Ge-terminated Si(001)-(2×1), clean apart from the reaction site, with Ge as the top atomic layer, reaction SiCl3* → SiCl2* + Cl* (decomposition of an adsorbed fragment; the group's Cl moves to a surface Ge atom that is two bonds from its site, and its Si atom bonds to a surface Ge atom that is two bonds from its site) at the two atoms of one dimer (Ge-SiCl3 and Ge-Cl), surface cell area 2.36 nm²; r2SCAN+rVV10 (remark: not checked against measurements); reaction energy (to the product, at the best site found) 0.01 eV
zinc-blende AsGa in F-43m, No. 216, complex formed by a Si-on-As substitution and an As vacancy, net charge 0 e; r²SCAN; Bader charge of As (one atom 6.0 Å from the defect's centre) -0.66 e
electron-attachment-induced cleavage of vapor-phase CF3CHO into neutral CF3CO and the atomic hydrogen anion, parent molecule: trifluoroacetaldehyde; ωB97M-V//ωB97X-D3(BJ) (remark: not checked against measurements); thermochemical threshold energy at 0 K 3.13 eV
TiO2 (anatase, 24 f.u.) with 2 of the Ti sites occupied by La and 1 of the O sites vacant, most stable arrangement identified, unstressed, Pmm2 (No. 25), ideal anatase frame with a ≤ b; GGA-PBEsol (remark: not checked against measurements; the anatase cell is partly reconstructed); lattice constant a 3.746 Å; lattice constant b 3.796 Å; lattice constant c 9.794 Å; volume per formula unit 34.81 Å³